Calculated properties

compound & symmetry & case & theory & result \\
\hline
Sn2S3Se & - & sheet & HSE06@PBE & calculated bandgap energy 1.8 eV \\
ordered InP$_{0.25}$As$_{0.75}$ & #38 & - & PBE & heat of formation -0.2 eV atom⁻¹ \\